Simulation summary

Cs2SbSnH (space group P-1, No. 2), neutral Cs vacancy (15-fold site), 30-atom cell, from the pure elements | r2SCAN+D3(BJ)-ATM (remark: doubtful: it includes the strain energy of another functional's geometry) | formation energy E_f: 2.0 eV
Ti5NbC2 (space group Pm) | GGA-PBEsol | E_f: -0.4 eV atom⁻¹
TiSe2, substitutional P on the Se site in a sheet, 1 in 24 | r²SCAN | lattice parameter along the a axis: 3.548 Å | out-of-plane distance between the outermost atoms: 3.074 Å | average distance from the impurity site to the 3 nearest atoms: 2.402 Å | change in the in-plane area per atom: -0.396 %
Cr2TaNbC4(11-20) (space group R-3m, No. 166), 4.6 Å film | r2SCAN+rVV10 | work function Φ: 4.4 eV